First-principles data

AgO6TeTl2 (R3); r2SCAN meta-GGA; atomic volume 14.6 A^3/atom
Au2Ba2Bi3 (C2/m); r2SCAN+rVV10; atomic volume 30.5 A^3/atom
C16H22N2 (P-1); r2SCAN+rVV10; atomic volume 8.0 A^3/atom
Bi2Pd7Y (I4/mmm); r2SCAN meta-GGA; atomic volume 19.4 A^3/atom